Calculated properties

With rev-vdW-DF2, we obtain for MoSe$_4$W [P-6m2] (under biaxial strain of -1% in the (0001) plane) (remark: without LO-TO splitting) a highest phonon wavenumber at q = 0 (without LO–TO splitting) of 346 cm^-1.

With MACE-MPA-0 (machine-learned potential), we obtain for Hf$_2$MoSi$_8$W [C222] (remark: without LO-TO splitting) a highest phonon wavenumber at q = 0 (without LO–TO splitting) of 341 cm^-1.

Calculations on MgSe$_2$Zn [P3m1] with PBEsol (remark: without LO-TO splitting) yield a highest phonon wavenumber at q = 0 (without LO–TO splitting) of 292 cm^-1.

With PET-OMAD-S+D3(BJ) (machine-learned potential), we obtain for AsClMg$_2$ [R3m] (remark: doubtful: it relaxed to a cell whose proportions differ from the given one's by over 8%; without LO-TO splitting) a highest phonon wavenumber at q = 0 (without LO–TO splitting) of 339 cm^-1.

Calculations on CsPbCl3 [R3m] (-1% biaxial strain in the (0001) plane) with SevenNet-l3i5 (machine-learned potential) (remark: doubtful; without LO-TO splitting) yield a highest phonon wavenumber at q = 0 (without LO–TO splitting) of 121 cm^-1.

Calculations on scandium tantalate (ScTaO$_4$) [Cmc2$_1$] with SevenNet-l3i5 (machine-learned potential) (remark: without LO-TO splitting) yield a highest phonon wavenumber at q = 0 (without LO–TO splitting) of 957 cm^-1.

With SevenNet-0 (machine-learned potential), we obtain for Ti4CrFe2Cu [R3m] (remark: without LO-TO splitting) a highest phonon wavenumber at q = 0 (without LO–TO splitting) of 250 cm^-1.

With PBE, we obtain for rock-salt HfC [Fm-3m] (-2% uniaxial strain along [001]) (remark: without LO-TO splitting) a highest phonon wavenumber at q = 0 (without LO–TO splitting) of 491 cm^-1.